DFT results

HSE06+D3(BJ) gives HgCdS2 (space group P3m1, No. 156) (in the CdHgSe2 lattice) a calculated band gap of 0.95 eV. DFT-PBEsol predicts that CaPbC2O6 (space group R-3) has a calculated band gap of 4.02 eV.